extra oxygen atom in an interstitial position near the SiO$_2$/SiC(11$\bar{2}$0) boundary (4H polytype), 4H-SiC side of interface 2, 7.4 Å deep, C_1Si_1 in the 0 state, Si_4 in the -2 state | HISS (remark: one site in one model; one charge is only metastable; the same calculation in HSE06 missed its lab check) | thermodynamic charge-state transition energy (0/-1) measured from the valence band top of 4H-SiC: 4.04 eV